Simulation summary

Calculations on the (100) surface plane of cubic B₆Gd (Pm3̄m) (terminated by B over 4 B) with r2SCAN yield a work function of 3.91 eV. Experimentally, B6Gd (Pm-3m) has a work function of 2.9 eV.